Computed values

Compound, Symmetry, System, Theory, Remark, ω_max(Γ) [cm⁻¹]
ZrRuCoAl, F-43m, -, PBEsol, without LO-TO splitting, 301
orthorhombic FeIr3Ta2, "Cmmm, #65", -, PBEsol, without LO-TO splitting, 230
tetragonal CrO6Te, "P4/mmm, #123", -, CHGNet 0.3.0 (machine-learned potential), without LO-TO splitting, 802
orthorhombic PdSi2Zr2, "Immm, #71", -, SevenNet-0 (machine-learned potential), without LO-TO splitting, 425
tetragonal Ge2In2O7, "P43212, #96", at the lattice parameters of Y2Ge2O7, r2SCAN, without LO-TO splitting, 857
tetragonal LaSe4V, "I41/a, #88", -, optPBE-vdW, without LO-TO splitting, 343
Na3CrH6, C2/m, -, PET-OMat-S (machine-learned potential), without LO-TO splitting, 1636
rhombohedral As4Ga4In3Sb3, "R3m, #160", -, PET-OMat-S (machine-learned potential), without LO-TO splitting, 243